Within PBEsol on rescaled r²SCAN geometries, a suspended (101̄0)-oriented film, 0.94 nm in thickness, of ruthenium (P6₃/mmc, No. 194) (atomic layers: 8, termination: Ru (both surfaces), as-cut outer layer spacing: 0.78 Å) (remark: this method missed its lab check on elements' work functions) is found to have a work function Φ of 4.84 eV.
(CH₃)₃CN(ads) on Mo(111) (slab cell with a surface area of 1.55 nm²) was studied in rev-vdW-DF2, where its work function at a coverage of 0.6 per nm² equals 3.86 eV, its average Bader charge per adsorbate at a coverage of 0.6 nm⁻² equals -0.86 e, its work function at a coverage of 1.3 per nm² equals 3.55 eV, its average Bader charge per adsorbate at a coverage of 1.3 nm⁻² equals -0.88 e, its work function at a coverage of 1.9 per nm² equals 3.31 eV and its average Bader charge per adsorbate at a coverage of 1.9 nm⁻² equals -0.89 e.
Within RPBE//r²SCAN+rVV10, initially unpassivated copper (100) surface with chlorine adsorbed to an areal density of 11.8 atoms/nm² (1.01 nm² slab cell) (remark: a rebuilt layer, which a real surface needn't reach; r2SCAN+rVV10 missed its lab check on level shifts) is found to have a Φ of 5.61 eV and a Δφ vs. the unmodified surface of 1.27 eV.
Within r²SCAN+rVV10, Ir(111), with a quarter layer of O in fcc hollows (2×2), after adsorbing 11.8 Cl per nm² (1.02 nm² cell) (remark: a rebuilt layer, which a real surface needn't reach; r2SCAN+rVV10's magnetism here may be an artefact; this method missed its lab check on level shifts) is found to have a Φ of 7.00 eV and a Δφ vs. the unmodified surface of 1.24 eV.
A full inhibitor layer of dichlorodimethylsilane (bound by SiMe2Cl2 → SiC2H6Cl* + Cl*) on clean TiN(100) surface (grafting density 1.7 molecules/nm², 1.78 nm² simulation cell) was studied in r²SCAN+rVV10 (remark: its electronic state is in doubt), where its Φ equals 3.69 eV.
AlF(ads) on Rh(211) (slab cell with a surface area of 1.07 nm²) was studied in rev-vdW-DF2 (remark: lies above a mixture of thinner and denser layers in rev-vdW-DF2), where its work function at a coverage of 9.4 per nm² equals 4.71 eV, its average Bader charge per adsorbate at a coverage of 9.4 nm⁻² equals 1.11 e, its work function at a coverage of 12.2 per nm² equals 4.88 eV, its average Bader charge per adsorbate at a coverage of 12.2 nm⁻² equals 1.16 e, its work function at a coverage of 13.1 per nm² equals 4.85 eV and its average Bader charge per adsorbate at a coverage of 13.1 nm⁻² equals 1.18 e.
Within rev-vdW-DF2, Si-terminated C49-TiSi₂(021) (unit cell with a < c < b) with an adsorbed layer of SiH (slab cell with a surface area of 1.36 nm²) is found to have a work function at a coverage of 5.9 per nm² of 4.50 eV, an average Bader charge per adsorbate at a coverage of 5.9 nm⁻² of -0.16 e, a work function at a coverage of 7.4 per nm² of 4.47 eV, an average Bader charge per adsorbate at a coverage of 7.4 nm⁻² of -0.17 e, a work function at a coverage of 9.6 per nm² of 4.39 eV and an average Bader charge per adsorbate at a coverage of 9.6 nm⁻² of -0.14 e.
A free-standing 1.84 nm thick (010) film of NiSi (Pnma) (11 atomic layers, with 3.5 H atoms/nm² adsorbed in an ordered layer on the top face) was studied in r2SCAN (remark: this method missed its lab check on elements' work functions), where its (Φ_top + Φ_bottom)/2 equals 4.80 eV.
Within RPBE on rescaled PBEsol geometries, an unsupported nanowire of diameter 1.72 nm with its axis along [110], made of platinum (Fm3̄m, No. 225) (43 atoms per unit cell) (remark: this method missed its lab check on elements' work functions) is found to have a work function Φ of 5.39 eV.